First-principles data

Ni$_4$Ti$_3$ in R$\bar{3}$, no. 148, rhodium on the nickel site (14-fold site), 1/16 substitution by TM → density of states within about 0.4 eV of the Fermi level 0.827 states/eV per atom
AgPd$_2$Zn in P4/mmm, no. 123, neutral silver monovacancy, 32-atom host supercell by PBEsol → density of states within about 0.4 eV of the Fermi level 0.270 states/eV per atom
AlLa$_3$S$_7$V in P6$_3$, no. 173 by PBEsol (remark: not the ground state; doubtful: the moment doesn't fit the electron count, so bands are partly filled on this k-mesh) → density of states within about 0.4 eV of the Fermi level 0.227 states/eV per atom, spin polarisation near the Fermi level -49.22 %, largest spin moment on one atom 1.608 μB
CdPPt$_5$ in P4/mmm, no. 123, neutral cadmium on the phosphorus site, 28-atom host supercell by mTASK → density of states within about 0.4 eV of the Fermi level 0.529 states/eV per atom
CaAg2AlS4 in I-42m, neutral Al vacancy, 32-atom cell by rMS-RPBEl → density of states within about 0.4 eV of the Fermi level 0.311 states/eV per atom
Ge$_6$MgRh$_4$ in I$\bar{4}$2m, no. 121 by rVV10 → density of states within about 0.4 eV of the Fermi level 0.243 states/eV per atom
TiMo3S4Se4 in P3m1 by LDA → density of states within about 0.4 eV of the Fermi level 0.163 states/eV per atom
Cu$_4$Sc$_3$Si$_4$ in C2/m, no. 12, aluminum on the silicon site (3-fold site), 1/12 substitution by PBEsol → density of states within about 0.4 eV of the Fermi level 0.316 states/eV per atom